First-principles data

compound, theory, valence offset (film less substrate) [eV], conduction offset (film less substrate) [eV]
Li2S (110) [Fm-3m]/InP (110) [F-43m] heterojunction, r2SCAN+rVV10 with HSE06 band edges, -1.70, 1.24
Fm-3m MgS(100) on Pca21 HfO2(100), r2SCAN+rVV10 with HSE06 band edges, 2.11, -0.0977
MgO2H2 (0001) [P-3m1]/Mg2Sn (111) [Fm-3m] heterojunction, r2SCAN+rVV10 with HSE06 band edges, -5.21, 1.29
"GaP (110) [F-43m]/SrTiO3 (110) [Pm-3m] heterojunction, coincidence cell 3", r2SCAN+rVV10 with HSE06 band edges, 1.67, 0.551